Calculated properties

Calculations on ZnTe (space group F-43m) (in tension along [111], other stresses relaxed) with r2SCAN yield a volume change at 13.5% tensile strain of 9.6 %, a volume change at 15% tensile strain of 11.1 % and a volume change at 17.5% tensile strain of 14.4 %.
Calculations on WSe2 (space group P63/mmc) (2H polytype, in shear on (0001) along [2-1-10], other stresses relaxed) with r²SCAN+rVV10 yield a relative volume change at 1.4% shear strain of 0.0 %, a relative volume change at 3.5% shear strain of 0.3 %, a relative volume change at 5.2% shear strain of 0.6 %, a relative volume change at 6.1% shear strain of 0.8 %, a relative volume change at 7% shear strain of 1.1 % and a relative volume change at 7.9% shear strain of 1.2 %.